Simulation summary

[PBEsol] Zn2SnGeAsSb3 (P1): density of states N(E) averaged over approximately E_F ± 0.4 eV = 0.070 states/eV per atom, energy relative to the composition-weighted average of Zn2Sn2AsSb3 and Zn2Ge2AsSb3 in their C2 forms = 4.893 meV/atom
[HISS] Pt2Ir4Mo5W (Pmm2), neutral V_Mo center (site 3 of 5), 48-atom cell: density of states N(E) averaged over approximately E_F ± 0.4 eV = 0.516 states/eV per atom
[SOGGA] CoSe (R3m): density of states N(E) averaged over approximately E_F ± 0.4 eV = 0.894 states/eV per atom
[HSE06] Zr3Pd4Sb4 (P1), neutral Zr vacancy (11-fold site), 33-atom cell: density of states N(E) averaged over approximately E_F ± 0.4 eV = 0.328 states/eV per atom
[v2-sregTM] In2RhY6 (P-62m): density of states N(E) averaged over approximately E_F ± 0.4 eV = 1.336 states/eV per atom
[HSE06] InGaNAs (Pmm2), neutral Ga vacancy, 32-atom cell: density of states N(E) averaged over approximately E_F ± 0.4 eV = 0.133 states/eV per atom
[r2SCAN] SnCu2Au2 (I4mm), Pt_Au center (10-fold site), 1 in 10: density of states N(E) averaged over approximately E_F ± 0.4 eV = 0.310 states/eV per atom
[PBEsol] Ti4C3Sb (P63/mmc), N_C center (site 2 of 2), 5.56% N: density of states N(E) averaged over approximately E_F ± 0.4 eV = 0.429 states/eV per atom